Computed values

HISS predicts that Cu4AgRh in No. 216 has a minimum optical phonon frequency ω_min at the Γ point (imaginary modes negative) of 52.52 cm^-1.